First-principles data

crystal, symmetry, system, method, remark, result
molybdenum (Mo), #229, Fe_Mo center, r2SCAN, the same calculation in PBEsol missed its lab check, "principal value of the isotropic elastic dipole tensor, P (positive = expansive) -4.9 eV"
alpha-germanium, -, "Mg_Ge center, global-minimum configuration found for each charge state", r2SCAN, -, isotropic elastic dipole in charge state -2 with the Fermi level at the VBM (positive for lattice expansion) 5.4 eV
zinc-blende SiGe, -, "Heᵢ center, chemically ordered alloy, most stable configuration on the diffusion path", r2SCAN, a rival form or path lies close; not checked against measurements, "elastic dipole P at charge 0, with Pij = P δij (positive for expansion of the host) 2.3 eV"
CsCl-type nickel monoaluminide, -, Mo_Al center, PBEsol, not checked against measurements, "principal value of the isotropic elastic dipole tensor, P (positive = expansive) 4.6 eV"